Simulation summary

Calculations on the band of the antisymmetric Si-O stretch of OH bonded to Si (one mode per cell) at the reacting site before the step Si-O-H* + HfCl4 → Si-O-HfCl3* + HCl (earlier: SiCl4 binds at O-H and loses Cl as HCl, then H2O replaces the grafted group's Cl with OH, releasing HCl (three times)) on α-cristobalite SiO2(101) with 4.9 single silanols per nm² (1.6 nm² cell) with PBEsol (remark: not checked against measurements) yield a per-cell infrared absorption intensity for light polarized normal to the surface of 34 km/mol.